First-principles data

Within RPBE, a (010) slab of ordered NiSi0.5Ge0.5 in Pmc21 (5.8 Å film) is found to have a work function Φ of 4.18 eV.
CuSe2 in Pa-3 was studied in PBEsol, where its density of states within about 0.4 eV of the Fermi energy equals 0.563 states/eV per atom.
ordered In0.8Al0.2As0.4Sb0.6 in R3m was studied in PBE, where its lowest Γ-point phonon frequency excluding acoustic modes (imaginary reported as negative) equals 25.93 1/cm.
tetragonal rutile VO2 was studied in LDA, where its density of states within about 0.2 eV of the Fermi energy equals 0.573 states/eV per atom, its electron spin polarization in an energy window around EF equals 65.19 % and its maximum spin magnetic moment on a single atom equals 0.914 μ_B.
A neutral vacant germanium site (site 3 of 5) in ordered Ge2.5Si0.5N4 in Pm (28-atom cell) was studied in PBEsol, where its average outward displacement of the defect's nearest neighbors equals 0.009 Å and its maximum host-atom displacement equals 0.241 Å.
A (11-20) slab of VSe in P63/mmc (7.3 Å film) was studied in HSE03 (remark: not the ground state; doubtful: this k-mesh is coarse for a metal), where its work function Φ equals 4.23 eV.
The (0001) surface of corundum-type In2O3 in R-3c (4.9 Å film) was studied in revPBE, where its E_vac − E_CBM equals 4.35 eV. In experiments on In2O3 (Ia-3), the electron affinity is 4.5 eV.
A sodium-on-magnesium substitution in ordered Mg0.25Cd0.5Zn0.25Se in I-4 (1 in 4) was studied in PBE, where its a equals 6.018 Å, its cell length c equals 12.25 Å, its mean dopant–neighbour distance over the 4 closest atoms equals 2.780 Å and its lattice volume change on a per-atom basis equals 1.196 %.